Computed values

Q: What does HSE06 hybrid DFT give for Gd2GeO5 (P21/c)?
A: The calculated E$_{g}$ (direct) is 5.65 eV.

Task: estimate the r²SCAN+U+rVV10 result for Ti2Sn2F15 (P1).
Answer: volumetric mass density 3.48 g/cm3 and E$_{hull}$ (compound itself excluded from the hull) 51 meV/atom

Task: estimate the r2SCAN meta-GGA result for Al$_{8}$Ir$_{2}$Ni$_{7}$Si$_{2}$ (R$\bar{3}$m).
Answer: cell volume per atom 12.5 Å3/atom

Q: What does r2SCAN meta-GGA give for Ru$_{8}$Ag$_{8}$O$_{27}$ (C222)?
A: The volumetric mass density is 6.78 g/cm3, the E$_{hull}$ (compound itself excluded from the hull) is 25 meV/atom, the energy of cohesion is 4.22 eV per atom and the density of states at the Fermi energy is 0.40 per eV per atom.